First-principles data

## H/Si(110) (H-capped everywhere but the reacting site), band of the bend of SiH bonded to three Si (4 modes per cell) at the reacting site before the step SiH3Cl(g) → SiH3* + Cl* (at two bonded surface atoms (bare Si and bare Si)), 1.3 nm² cell
r2SCAN+rVV10 results
remark: not checked against measurements; this method's intensities are noisy on Si and Ge, and weak ones by twofold or more
per-cell infrared absorption intensity for light polarized normal to the surface: 1.6 km/mol

## amorphous SiO2 surface with 4.1 OH groups per nm², band of the symmetric Si-O stretch of O bonded to C and Si (mixed with the skeletal bend at Si bonded to C and three O; Si-C stretch of CH2 bonded to C and Si; one mode per cell) at the reacting site after the step O-H* + Si(nPr)(OMe)3 → O-Si(nPr)(OMe)2* + MeOH, 1.5 nm² cell
rev-vdW-DF2 results
remark: not checked against measurements; one small patch, and a learned potential made the glass; the product may have lower forms
per-cell infrared absorption intensity for light polarized normal to the surface: 55 km/mol